First-principles data

Calculations on LaMg$_{12}$ [I4/mmm, tetragonal] with r2SCAN meta-GGA yield an electrons outside the atoms per formula unit of 7.93.
With r2SCAN meta-GGA, we obtain for Dy$_5$Au$_2$Sb [I4/mcm, tetragonal] an electrons outside the atoms per formula unit of 0.11.